{"compound": "the aqueous cleavage of the Si-Si bond of Si(OSiH3)3-SiH3 (a cluster model of silicon under its native oxide) by HF2⁻", "system": "3 further explicit waters, etchant at 1 mol/L, associative path", "method": "r2SCAN-D4/SMD//B3LYP-D4", "remark": "this method missed its lab check", "ΔG of the product complex vs. separated reactants (25 °C) [kJ mol⁻¹]": -104.4}
{"compound": "rhodium metal", "space_group": "#225", "system": "H trapped at a vacancy, H in 3-fold Rh coordination", "method": "DFT-r2SCAN", "ZPE-uncorrected E_bind(H_i–vacancy) with attraction taken as positive [eV]": 0.49, "interstitial H–vacancy binding energy including zero-point energy (positive = attractive) [eV]": 0.44}
{"compound": "low-density non-crystalline InGaZnO4 (mass density 5.24 g/cm³)", "system": "Zn atom (bonded to 4 O; 3.30 Å from the defect) at an O vacancy holding one H (charge -1; as H on metal; the missing O was bonded to 2 Ga and 1 Zn; nearest metals Ga at 1.7 Å, Ga at 1.8 Å, Zn at 3.1 Å, Zn at 3.3 Å and In at 3.4 Å)", "method": "LAK on r2SCAN geometries", "remark": "such values missed their lab check; a learned potential made the glass; metals trap two of the electrons, and in HSE06 such forms are almost never as stable as charge +1", "nuclear quadrupole coupling constant C_Q of ⁶⁷Zn [MHz]": 24.3}
{"compound": "amorphous In-Ga-Zn oxide (In:Ga:Zn = 1:1:2)", "system": "Ga atom (neighbours O at 1.85, 1.85, 1.88 and 1.89 Å; nearest metal Ga at 2.74 Å; 5.07 Å from the defect) at an O vacancy (charge +1; the missing O was bonded to 1 In, 1 Ga and 2 Zn; nearest metals In at 1.8 Å, Zn at 2.4 Å, Zn at 2.4 Å, Ga at 2.7 Å and Zn at 3.4 Å)", "method": "LAK on r2SCAN geometries", "remark": "not checked against measurements; a learned potential made the glass; the isotropic part lacks core polarization; this form is never the stable one in HSE06", "Ga-69 isotropic HFCC [MHz]": 43.2, "⁶⁹Ga principal hyperfine coupling (smallest in magnitude) [MHz]": 39.3, "intermediate-magnitude principal component of the gallium-69 hyperfine interaction [MHz]": 39.8, "principal ⁶⁹Ga HFCC (largest in magnitude) [MHz]": 50.4}
{"compound": "an isolated pair of neutral Na and Cr atoms", "system": "lowest electronic state found, relative to the separate atoms", "method": "scalar-relativistic r2SCAN", "remark": "not checked against measurements", "pair interaction energy at an interatomic distance of 1 Å [eV]": 57.01, "pair interaction energy at an interatomic distance of 1.1 Å [eV]": 37.33, "pair interaction energy at an interatomic distance of 1.2 Å [eV]": 24.64, "pair interaction energy at an interatomic distance of 1.3 Å [eV]": 16.17, "pair interaction energy at an interatomic distance of 1.4 Å [eV]": 10.79, "pair interaction energy at an interatomic distance of 1.5 Å [eV]": 7.336}
{"compound": "fluorinated m-ZrO2(001), with 7.5 bridging F per nm², after adsorbing 3.7 HF per nm²", "system": "removal of one surface atom as H2O(g), 1.07 nm² surface cell", "method": "HSE06//r2SCAN+rVV10", "remark": "not checked against measurements; an upper bound", "energy of removal at the most favourable site found, using surface ligands where any are needed [eV]": 1.94}
{"compound": "bare, unpassivated amorphous Al2O3", "system": "Al atom (bonded to 2 C and Cl, and to O of the surface) of intact adsorbed AlMe2Cl, areal coverage of 0.90 per square nanometer", "method": "r2SCAN+rVV10", "remark": "one small patch, and a learned potential made the glass; at best metastable, as a reacted form is lower", "shortest Al–C bond [Å]": 1.94, "distance from Al to its farthest bonded C neighbor [Å]": 1.95, "aluminum–chlorine bond length [Å]": 2.41, "adsorbate–surface Al–O bond length [Å]": 1.81, "vertical offset Δz from the highest non-H atom of the pre-adsorption surface [Å]": 1.7}
{"compound": "titanium monosilicide", "space_group": "#62", "system": "free-standing 0.82 nm diameter [001] nanowire, 18 atoms per unit cell, composition Ti9Si9", "method": "PBEsol on rescaled r2SCAN geometries", "remark": "not checked against measurements", "per-atom excess energy E_exc vs. bulk (0 K) [eV atom⁻¹]": 0.966, "effective surface energy γ_eff at 0 K (excess energy per nominal area) [J m⁻²]": 2.18}
{"compound": "adsorbate-free Mo(110)", "system": "surface Mo atom (bonded to 10 Mo, and to N of the adsorbate; 0.1 Å above the adsorbate-free surface's top heavy atom) beside intact adsorbed NEt3, areal coverage of 0.89 per square nanometer", "method": "PBEsol ΔSCF on r2SCAN+rVV10 geometries", "remark": "its lab check passed, but had no case like this", "molybdenum 3d5/2 electron binding energy below the Fermi level after calibration against a single experimental peak [eV]": 227.79, "Mo 3d5/2 CLS relative to the substrate component [eV]": -0.11}
{"compound": "gaseous VO(OH)2", "system": "name: dihydroxooxovanadium", "method": "binary-encounter-Bethe (BEB) theory on Hartree-Fock orbitals with an ωB97M-V threshold", "remark": "not checked against measurements; its ionization threshold is unsure; Hartree-Fock's electronic state may differ from DFT's", "total electron ionization cross section at 70 eV [Å²]": 7.67, "total electron ionization cross section at 100 eV [Å²]": 7.97, "total electron ionization cross section at 200 eV [Å²]": 7.02, "total electron ionization cross section at 500 eV [Å²]": 4.50, "total electron ionization cross section at 1000 eV [Å²]": 2.83}
{"compound": "two-layer WSe2/MoSSe heterostack (bottom to top: WSe2, then Se-Mo-S, on sites AbA BaB)", "system": "stacking order: bottom → top, anions: uppercase, in-plane lattices: strained to match", "method": "rev-vdW-DF2", "remark": "not checked against measurements; sensitive to the choice of valence shells", "interlayer distance between facing atomic planes [Å]": 3.181}
{"compound": "rutile modification of TiO2", "system": "(101) film at 0% biaxial strain, space group I212121, the ideal rutile cell's axes", "method": "DFT-PBEsol", "remark": "the same calculation in PBEsol on the r2SCAN+rVV10 structure missed its lab check; its symmetry isn't settled", "optical relative permittivity parallel to a": 7.29, "electronic dielectric constant ε∞ along b": 7.29, "electronic (ion-clamped) permittivity along c": 8.80}
{"compound": "O-deficient orthorhombic Pca2_1 Hf0.5Zr0.5O2 with uncompensated vacancies on 1.56% of the O sites", "system": "one Hf16Zr16O63 quasi-random supercell as a single-domain (111) film, equibiaxial strain of -2%, Voigt axes set with 1 on the long axis and 3 on the polarization vector counted from the fluorite structure", "method": "DFT (LDA)", "remark": "not checked against measurements", "elastic tensor component C11 [GPa]": 448, "elastic tensor component C22 [GPa]": 410, "elastic tensor component C33 [GPa]": 357, "elastic tensor component C23 [GPa]": 139, "elastic tensor component C13 [GPa]": 148, "elastic tensor component C12 [GPa]": 198}
{"compound": "non-crystalline Si3N4 with 4.3 surface NH2 and 4.3 surface NH per square nanometer", "system": "reaction N-H* + HfCl4 → N-HfCl3* + HCl at a full inhibitor layer of acetic acid (bound by AcOH + NH2* → C2H3O2* + NH3; 4.3 per nm²), 1.16 nm² supercell", "method": "r2SCAN+rVV10", "remark": "not checked against measurements; its edge-sharing tetrahedra may be unusually reactive; one patch of a glass that a learned potential made; the slab has a lower form", "transition-state energy referenced to the reactants at infinite separation [eV]": 0.35, "activation barrier from the adsorbed state [eV]": 2.15, "increase in TS energy caused by the inhibitor, relative to the uninhibited surface, each at its best site [eV]": 1.64, "ΔEr for forming the adsorbed products from the non-interacting reactants [eV]": 0.32, "E(separated products) − E(separated reactants) [eV]": 0.38}
{"compound": "boron at the [1-10] tilt Σ3 (111) symmetric coincidence-site-lattice grain boundary in BCC W", "system": "most favorable interstitial site, 1 solute per 0.70 nm² of boundary", "method": "DFT-r2SCAN", "remark": "this method missed its lab check", "energy change on moving the solute from an interstitial site in bulk W to the segregation site [eV]": -3.57}
{"compound": "elementary reaction MoF6* → MoF5* + F* on Si-terminated MoSi2(112) (tetragonal phase) at a preadsorbed Si coverage of 16.9 nm⁻²", "system": "surface cell area 1.24 nm²", "method": "RPBE//rev-vdW-DF2", "remark": "the layer rearranges into a lower form than its reference; the layer has a lower arrangement that the search missed; the surface itself rearranges; counts from the reactant's rearranged layer; only an estimate, as no saddle converged; further bonds break past the saddle; the top lies below the separated reactants or products", "activation energy from the adsorbed reactant [eV]": -0.11}